Calculated properties

| compound | space group | system | method | remark | result |
|---|---|---|---|---|---|
| Ba2TiVS6 | P-3m1 | ε_[11-20] = -0.75%, uniaxial | PET-OMAD-S (machine-learned potential) | - | energy relative to the unstrained cell 0.249 meV/atom; uniaxial stress, positive in tension -0.523 GPa |
| tin selenide (SnSe) | - | ultrathin sheet, biaxially strained in plane by +4.8% | PBE | - | energy relative to the unstrained cell 25.81 meV/atom; mean in-plane stress, positive in tension 1.617 N/m |
| L11 PtCu | R-3m | ε_[0001] = +2%, uniaxial | MEAM (force field) | - | energy relative to the unstrained cell 2.204 meV/atom; uniaxial stress, positive in tension 2.550 GPa |
| MgZnSe2 | P3m1 | +1% uniaxial strain along [1-100] | MACE-MPA-0 (machine-learned potential) | - | energy relative to the unstrained cell 0.448 meV/atom; uniaxial stress, positive in tension 0.563 GPa |
| GeSi9C2 | Cm | +3% biaxial strain parallel to (010), zero out-of-plane strain | PET-OMAD-S (machine-learned potential) | - | energy relative to the unstrained cell 24.15 meV/atom; mean in-plane stress, positive in tension 7.333 GPa |
| Ba2Zn3As2O2 | I4/mmm | +3% biaxial strain parallel to (100), zero out-of-plane strain | PBEsol | doubtful | energy relative to the unstrained cell 13.46 meV/atom |
| Al3V3N8 | P-6 | -0.8% uniaxial strain along [1-100] | PBEsol | - | energy relative to the unstrained cell 0.265 meV/atom; uniaxial stress, positive in tension -0.827 GPa |
| SrIn2SbP | P6_3mc | ε_[0001] = +1.5%, uniaxial | PBE | - | energy relative to the unstrained cell 1.344 meV/atom; uniaxial stress, positive in tension 0.939 GPa |
| zinc-blende GaAs | F-43m | +3% biaxial strain in the (001) plane, other dimensions held | bond-order (force field) | - | energy relative to the unstrained cell 20.70 meV/atom; mean in-plane stress, positive in tension 4.590 GPa |
| sulvanite-type copper tantalum selenide | - | ε_[111] = -1%, uniaxial | PBE | - | energy relative to the unstrained cell 0.414 meV/atom |
| TaNbAsP | Imm2 | +3% biaxial strain in the (010) plane, other dimensions held | PET-OMat-S (machine-learned potential) | - | energy relative to the unstrained cell 34.74 meV/atom; mean in-plane stress, positive in tension 10.24 GPa |
| Pb4SnS4Te | R3m | ε_[010] = +4.5%, uniaxial | PBEsol | - | energy relative to the unstrained cell 9.665 meV/atom; uniaxial stress, positive in tension 2.588 GPa |
| CdMnO2 | R-3m | (0001) biaxial strain, ε = +2.25% | MACE-MPA-0 (machine-learned potential) | not the ground state | energy relative to the unstrained cell 9.795 meV/atom; mean in-plane stress, positive in tension 5.288 GPa |
| BaCaTi2O6 | P4/mmm | (001) biaxial strain, ε = +0.75% | PET-MAD-S 1.6+D3(BJ) (machine-learned potential) | - | energy relative to the unstrained cell 1.555 meV/atom; mean in-plane stress, positive in tension 2.757 GPa |
| antifluorite lithium selenide | - | (110) biaxial strain, ε = +1.5% | PBEsol | - | energy relative to the unstrained cell 1.879 meV/atom; mean in-plane stress, positive in tension 1.147 GPa |
| InGa2Al2Sb5 | Imm2 | (100) biaxial strain, ε = -1% | PBEsol | - | energy relative to the unstrained cell 2.034 meV/atom; mean in-plane stress, positive in tension -1.054 GPa |
| GaAl2As3 | P3m1 | ε_[1-100] = -1.6%, uniaxial | PET-OMAD-S+D3(BJ) (machine-learned potential) | - | energy relative to the unstrained cell 1.779 meV/atom; uniaxial stress, positive in tension -1.574 GPa |
| lithium tellurite (Li2TeO3) | Cc | +1% biaxial strain parallel to (100), zero out-of-plane strain | PET-OMat-S (machine-learned potential) | - | energy relative to the unstrained cell 0.880 meV/atom; mean in-plane stress, positive in tension 1.012 GPa |
| MgCdZn2O4 | Pm | (001) biaxial strain, ε = +0.8% | SevenNet-l3i5 (machine-learned potential) | - | energy relative to the unstrained cell 0.777 meV/atom; mean in-plane stress, positive in tension 1.163 GPa |
| In4PAs2Sb | Pmm2 | -2.4% biaxial strain in the (001) plane | PBEsol | - | energy relative to the unstrained cell 7.930 meV/atom; mean in-plane stress, positive in tension -1.867 GPa |
| niobium oxytrichloride (NbOCl3) | P4_2/mnm | (001) biaxial strain, ε = -2.4% | PET-OMAD-S+D3(BJ) (machine-learned potential) | - | energy relative to the unstrained cell 2.743 meV/atom; mean in-plane stress, positive in tension -1.001 GPa |
| Ga2AlAs3 | I-4m2 | (001) biaxial strain, ε = +1% | r2SCAN | - | energy relative to the unstrained cell 1.732 meV/atom; mean in-plane stress, positive in tension 1.193 GPa |
| GaAl6N7 | R3m | (0001) biaxial strain, ε = -0.5% | SevenNet-l3i5+D3(BJ) (machine-learned potential) | - | energy relative to the unstrained cell 0.810 meV/atom; mean in-plane stress, positive in tension -2.479 GPa |
| cubic indium nitride | - | ε_[111] = +2%, uniaxial | PBEsol | - | energy relative to the unstrained cell 3.688 meV/atom; uniaxial stress, positive in tension 4.097 GPa |